First-principles data

Formula	Space group	Case	Theory	Remark	Surface energy [J/m²]
ordered Sn0.5Si0.5O2	P-42_1m, tetragonal	(001) facet, 11.9 Å film	GGA-PBEsol	-	2.52
CsCl-type nickel monoaluminide	-	(110) facet, 12.2 Å film	GGA-PBE	doubtful: it includes the strain energy of another functional's geometry	1.55
barium monosilicide (BaSi)	Cmcm, orthorhombic	(100) facet, 9.9 Å film	GGA-PBEsol	-	0.84
GaAl2PAs2	P3m1, trigonal	(11-20) facet, 4.0 Å film	GGA-PBEsol	-	0.67